DFT results

(001) Co₃FeGe surface [Cmcm, orthorhombic], 7.9 Å film by r²SCAN → total magnetic moment per atom 1.6 μ_B/atom
ZnCuLuAs₂ [P3m1, trigonal], neutral vacancy on the zinc sublattice (V(Zn)), 30-atom cell by GGA-PBEsol → density of states within about 0.4 eV of the Fermi energy 0.200 states/eV per atom
(101̄0) CoFeSi surface [P6̄2m, hexagonal], 20.3 Å film by GGA-PBEsol → density of states within about 0.2 eV of the Fermi energy 0.992 states/eV per atom, spin polarization around the Fermi energy -60.86 %, highest spin magnetic moment among all atomic sites 2.369 μB
La8Bi3Te4Se [R-3m] by r2SCAN+D3(BJ) → density of states within about 0.4 eV of the Fermi energy 0.535 states/eV per atom
(100) Ga₂BN₃ surface [Imm2, orthorhombic], 8.8 Å film by r²SCAN → computed minimum direct band gap 2.562 eV
SnWS₂Te₂ [P1, triclinic] by HISS → density of states within about 0.4 eV of the Fermi energy 0.166 states/eV per atom
MnAl (manganese aluminum) [Pm3̄m, cubic], palladium substitutional on aluminum (Pd(Al)), 1 in 16 by PBEsol+DMFT → long-time d-shell moment in the paramagnet (maximum over sites) 2.746 μB, max. d-shell μ_inst 3.089 μB
(110) CsCl-type CoSc surface, 6.5 Å film by r2SCAN+rVV10 → work function 4.1 eV
Ba3In4Ge2 [C2/m], neutral In interstitial, 27-atom cell by optB88-vdW → density of states within about 0.4 eV of the Fermi energy 0.416 states/eV per atom
(112̄0) HgMgS₂ surface [R3̄m, rhombohedral], 5.9 Å film by r²SCAN → electron affinity (EA) 3.6 eV
Hf4NiSn [P4/mcc] by SevenNet-0 (machine-learned potential) → GH 19.87 GPa, E_Hill 56.18 GPa, single-crystal elastic constant C11 133.1 GPa, single-crystal elastic constant C12 106.3 GPa, single-crystal elastic constant C13 90.80 GPa, single-crystal elastic constant C33 134.6 GPa
Sc5SbTe5 [P-1], neutral Te-on-Sc antisite (site 2 of 3), 33-atom cell by r²SCAN → density of states within about 0.4 eV of the Fermi energy 0.272 states/eV per atom
AlInAsSb [Cm, monoclinic], neutral vacancy on the antimony sublattice (V(Sb)) (site 4 of 4), 32-atom cell, from the pure elements by PET-MAD-S 1.6 (machine-learned potential) → defect formation enthalpy ΔHf 2.3 eV
TaNb3Ni2Si4 [Cm] by r²SCAN → cell volume per atom 14 Å3/atom
Al₃In₃As₄Sb₂ [Cm, monoclinic], neutral oxygen at an interstitial site (Oᵢ), 36-atom cell, from the pure elements by r²SCAN → defect formation enthalpy ΔHf -1.9 eV
In₅Rh [Pmma, orthorhombic], lead substitutional on indium (Pb(In)) (site 2 of 4), 1 in 20 by r²SCAN → density of states within about 0.4 eV of the Fermi energy 0.337 states/eV per atom
(100) KHSe₃ surface [P1̄, triclinic], 6.3 Å film by LDA (remark: doubtful: it includes the strain energy of another functional's geometry) → surface energy γ 0.3 J/m²
Cd3ZnSe3Te [Pmm2], neutral Se vacancy (site 1 of 3), 32-atom cell, from the pure elements by LDA (remark: doubtful: it includes the strain energy of another functional's geometry) → defect formation enthalpy ΔHf 3.1 eV
Zr2VCN2 [P3m1], Mo substituting for V, 1 in 4 by GGA-PBEsol → a-axis lattice constant 3.168 Å, lattice parameter c 7.587 Å, avg. dopant–NN distance (6 neighbors) 2.194 Å, relative variation of the volume per atom 0.990 %
(110) RhWTi₂ surface [P4/mmm, tetragonal], 8.7 Å film by MVS → density of states within about 0.2 eV of the Fermi energy 0.964 states/eV per atom
InAl3BAs5 [R3m], Ga substituting for In, 1 in 4 by r²SCAN → computed E_LUMO − E_HOMO 0.080 eV
Pd₅CrP [P4/mmm, tetragonal], carbon substitutional on phosphorus (C(P)), 1 in 4 by GGA-PBEsol → density of states within about 0.4 eV of the Fermi energy 0.708 states/eV per atom, spin polarization around the Fermi energy 69.94 %, total spin magnetic moment of the cell 12.86 μB, highest spin magnetic moment among all atomic sites 3.053 μB
Hf5Zr2N2 [C2/m], (010) surface, 4.4 Å film by r2SCAN+SOC (remark: doubtful: it includes the strain energy of another functional's geometry) → surface energy γ 1.6 J/m²
CoHf₃Si₃ [C2/m, monoclinic] by MACE-MPA-0 (machine-learned potential) → K0 162 GPa